We ran r2SCAN+rVV10 with HSE06 band edges on tetragonal SnO(001) grown on cubic Lu2O3(100) and found that its valence band discontinuity ΔE_v (positive if higher in SnO) is 2.29 eV and its conduction band discontinuity ΔE_c (positive if higher in SnO) is -3.19 eV.
We ran r2SCAN+rVV10 with HSE06 band edges on cubic BaS(100) grown on orthorhombic YF3(010) and found that its valence band discontinuity ΔE_v (positive if higher in BaS) is 5.00 eV and its conduction band discontinuity ΔE_c (positive if higher in BaS) is -2.24 eV.
We ran r2SCAN+rVV10 with HSE06 band edges on SnSe(010) [Cmcm] grown on α-B6O(10-11) and found that its valence band discontinuity ΔE_v (positive if higher in SnSe) is 0.81 eV and its conduction band discontinuity ΔE_c (positive if higher in SnSe) is -1.51 eV.
We ran r2SCAN+rVV10 with HSE06 band edges on Pnma TaVO5(010) on I41/amd ZrSiO4(100) and found that its valence band discontinuity ΔE_v (positive if higher in TaVO5) is -0.37 eV and its conduction band discontinuity ΔE_c (positive if higher in TaVO5) is -3.36 eV.
We ran r2SCAN+rVV10 with HSE06 band edges on tetragonal Ag2BaGeS4(001) grown on tetragonal BaZrN2(001) and found that its valence band discontinuity ΔE_v (positive if higher in Ag2BaGeS4) is -1.58 eV and its conduction band discontinuity ΔE_c (positive if higher in Ag2BaGeS4) is -1.94 eV.
When Fddd Ag2SeO4(011) on F-43m InP(110) is calculated with r2SCAN+rVV10 with HSE06 band edges, the valence band discontinuity ΔE_v (positive if higher in Ag2SeO4) is -1.46 eV and the conduction band discontinuity ΔE_c (positive if higher in Ag2SeO4) is -0.81 eV.
When cubic ZnSe(110) grown on tetragonal AgAlS2(101) is calculated with r2SCAN+rVV10 with HSE06 band edges, the valence band discontinuity ΔE_v (positive if higher in ZnSe) is 0.40 eV and the conduction band discontinuity ΔE_c (positive if higher in ZnSe) is -0.45 eV.
We ran r2SCAN+rVV10 with HSE06 band edges on monoclinic ZnWO4(110) grown on rhombohedral InBO3(10-14) and found that its valence band discontinuity ΔE_v (positive if higher in ZnWO4) is 0.71 eV and its conduction band discontinuity ΔE_c (positive if higher in ZnWO4) is 0.29 eV.
We ran r2SCAN+rVV10 with HSE06 band edges on β-PbF2(111) grown on PuBr3-type DyCl3(010) (remark: 4f levels left out) and found that its valence band discontinuity ΔE_v (positive if higher in PbF2) is 0.34 eV.
When orthorhombic La2TiO5(001) grown on orthorhombic InS(100) is calculated with r2SCAN+rVV10 with HSE06 band edges, the valence band discontinuity ΔE_v (positive if higher in La2TiO5) is -0.64 eV and the conduction band discontinuity ΔE_c (positive if higher in La2TiO5) is 2.57 eV.
When R-3 MgPdF6(01-12) on R-3m CaCN2(01-12) is calculated with r2SCAN+rVV10 with HSE06 band edges, the valence band discontinuity ΔE_v (positive if higher in MgPdF6) is -2.97 eV and the conduction band discontinuity ΔE_c (positive if higher in MgPdF6) is -3.58 eV.
When tetragonal CdSnAs2(100) grown on cubic CdS(100), lattice match 2 is calculated with r2SCAN+rVV10 with dielectric-dependent hybrid r2SCAN band edges (remark: not checked against measurements), the valence band discontinuity ΔE_v (positive if higher in CdSnAs2) is 1.40 eV and the conduction band discontinuity ΔE_c (positive if higher in CdSnAs2) is -1.02 eV.
When orthorhombic SrSi6N8(010) grown on orthorhombic PbO(100) is calculated with r2SCAN+rVV10 with HSE06 band edges, the valence band discontinuity ΔE_v (positive if higher in SrSi6N8) is -1.03 eV and the conduction band discontinuity ΔE_c (positive if higher in SrSi6N8) is 0.51 eV.
We ran r2SCAN+rVV10 with HSE06 band edges on orthorhombic Ag2SO4(001) grown on fluorite CaF2(111) and found that its valence band discontinuity ΔE_v (positive if higher in Ag2SO4) is 3.08 eV and its conduction band discontinuity ΔE_c (positive if higher in Ag2SO4) is -3.25 eV.
When rhombohedral RbLaSe2(11-20) grown on trigonal ThCu2P2(10-11) is calculated with r2SCAN+rVV10 with HSE06 band edges, the valence band discontinuity ΔE_v (positive if higher in RbLaSe2) is -1.64 eV and the conduction band discontinuity ΔE_c (positive if higher in RbLaSe2) is 0.88 eV.
When cubic KBr(100) grown on cubic Rb2S(111) is calculated with r2SCAN+rVV10 with HSE06 band edges, the valence band discontinuity ΔE_v (positive if higher in KBr) is -2.10 eV and the conduction band discontinuity ΔE_c (positive if higher in KBr) is 0.46 eV.
When tetragonal CdGeAs2(110) grown on tetragonal CdSnP2(110) is calculated with r2SCAN+rVV10 with dielectric-dependent hybrid r2SCAN band edges (remark: not checked against measurements), the valence band discontinuity ΔE_v (positive if higher in CdGeAs2) is 0.37 eV and the conduction band discontinuity ΔE_c (positive if higher in CdGeAs2) is -0.46 eV.
When cubic CdS(100) grown on tetragonal AlGaAs2(001) [zincblende (100)], lattice match 4 is calculated with r2SCAN+rVV10 with HSE06 band edges (remark: not checked against measurements), the valence band discontinuity ΔE_v (positive if higher in CdS) is -1.11 eV and the conduction band discontinuity ΔE_c (positive if higher in CdS) is -0.75 eV.
We ran r2SCAN+rVV10 with HSE06 band edges on P21/c Ca3WO6(10-1) on Pm-3m Ca3PN(110) and found that its valence band discontinuity ΔE_v (positive if higher in Ca3WO6) is -3.97 eV and its conduction band discontinuity ΔE_c (positive if higher in Ca3WO6) is -0.97 eV.
We ran HSE06 hybrid DFT on F-43m AlAs(110) on P-4m2 AlInAs2(100) [zincblende (110)], fit 2 (remark: not checked against measurements) and found that its valence band discontinuity ΔE_v (positive if higher in AlAs) is -0.49 eV and its conduction band discontinuity ΔE_c (positive if higher in AlAs) is 0.07 eV.
We ran r2SCAN+rVV10 with HSE06 band edges on trigonal Ge2As2Te5(0001) grown on tetragonal Sr4P2O(001) and found that its valence band discontinuity ΔE_v (positive if higher in Ge2As2Te5) is 0.30 eV and its conduction band discontinuity ΔE_c (positive if higher in Ge2As2Te5) is -1.15 eV.
We ran r2SCAN+rVV10 with HSE06 band edges on tetragonal MgF2(110) grown on cubic Si(110) and found that its valence band discontinuity ΔE_v (positive if higher in MgF2) is -6.03 eV and its conduction band discontinuity ΔE_c (positive if higher in MgF2) is 2.49 eV.
When orthorhombic Ca2SiO4(100) grown on rhombohedral NaErS2(0001) is calculated with r2SCAN+rVV10 with HSE06 band edges (remark: 4f levels left out), the valence band discontinuity ΔE_v (positive if higher in Ca2SiO4) is -1.37 eV and the conduction band discontinuity ΔE_c (positive if higher in Ca2SiO4) is 1.42 eV.
We ran r2SCAN+rVV10 with HSE06 band edges on cubic ScAuSn(100) grown on rhombohedral NaRhO2(10-14) and found that its valence band discontinuity ΔE_v (positive if higher in ScAuSn) is 1.60 eV and its conduction band discontinuity ΔE_c (positive if higher in ScAuSn) is -1.49 eV.
When F-43m GaAs(110) on P-4m2 Ga2AsP(112) [zincblende (110)], fit 2 is calculated with r2SCAN+rVV10 (remark: not checked against measurements), the valence band discontinuity ΔE_v (positive if higher in GaAs) is 0.19 eV and the conduction band discontinuity ΔE_c (positive if higher in GaAs) is -0.27 eV.
When orthorhombic ScAlO3(001) grown on monoclinic HfS3(001) is calculated with r2SCAN+rVV10 with HSE06 band edges, the valence band discontinuity ΔE_v (positive if higher in ScAlO3) is -0.38 eV and the conduction band discontinuity ΔE_c (positive if higher in ScAlO3) is 4.22 eV.
When I-42d MgGeP2(100) on F-43m ZnS(110) is calculated with r2SCAN+rVV10 with HSE06 band edges, the valence band discontinuity ΔE_v (positive if higher in MgGeP2) is 0.91 eV and the conduction band discontinuity ΔE_c (positive if higher in MgGeP2) is -0.41 eV.
We ran r2SCAN+rVV10 with HSE06 band edges on rhombohedral TlSbTe2(10-14) grown on tetragonal MgF2(100) and found that its valence band discontinuity ΔE_v (positive if higher in TlSbTe2) is 6.67 eV.
We ran r2SCAN+rVV10 with HSE06 band edges on tetragonal ThOTe(001) grown on tetragonal BaTe3(001) and found that its valence band discontinuity ΔE_v (positive if higher in ThOTe) is 0.97 eV and its conduction band discontinuity ΔE_c (positive if higher in ThOTe) is 0.13 eV.
When cubic CaS(100) grown on rhombohedral Ba3As2O8(01-12) is calculated with r2SCAN+rVV10 with HSE06 band edges, the valence band discontinuity ΔE_v (positive if higher in CaS) is 2.89 eV and the conduction band discontinuity ΔE_c (positive if higher in CaS) is 0.02 eV.
We ran r2SCAN+rVV10 with HSE06 band edges on Imma Zn2SnO4(010) [spinel (110)] on F-43m BAs(110) and found that its valence band discontinuity ΔE_v (positive if higher in Zn2SnO4) is -2.58 eV and its conduction band discontinuity ΔE_c (positive if higher in Zn2SnO4) is -1.52 eV.
We ran r2SCAN+rVV10 with HSE06 band edges on P42/mnm SnO2(100) on Pnma SnSe(100) and found that its valence band discontinuity ΔE_v (positive if higher in SnO2) is -3.57 eV and its conduction band discontinuity ΔE_c (positive if higher in SnO2) is -1.70 eV.